Calculated properties

With transition-state theory on HSE06-D3(BJ)//r2SCAN+rVV10, we obtain for the reaction N-MoCl4* + NH3 + NH3 → N-MoCl3(NH2)* + NH3·HCl (co-reactant's ligand exchange; following N-H* + MoCl5 → N-MoCl4* + HCl; the grafted Mo is bonded to one N of the surface; one surface proton has also moved) on β-Si3N4(0001) bearing 6.0 NH2 groups and 6.0 NH groups per nm² (1.50 nm² slab cell) (remark: r2SCAN+rVV10 missed its lab check on barriers; the products lie above the transition state; the saddle may be that of another motion) a common logarithm of the rate constant in s⁻¹ for the adsorbed reactant to cross the barrier at 100 °C of -0.8, a common logarithm of the rate constant in s⁻¹ for the adsorbed reactant to cross the barrier at 200 °C of 1.8, a common logarithm of the rate constant in s⁻¹ for the adsorbed reactant to cross the barrier at 300 °C of 3.5 and a common logarithm of the rate constant in s⁻¹ for the adsorbed reactant to cross the barrier at 400 °C of 4.7. With ωB97M-V//ωB97X-D3(BJ), we obtain for the gas-phase dissociative electron attachment e⁻ + VO(OMe)2 → VO(OMe) + OCH3⁻ (remark: not checked against measurements; unsure, as CCSD(T) disagrees) a thermodynamic threshold energy at 0 K of 2.63 eV.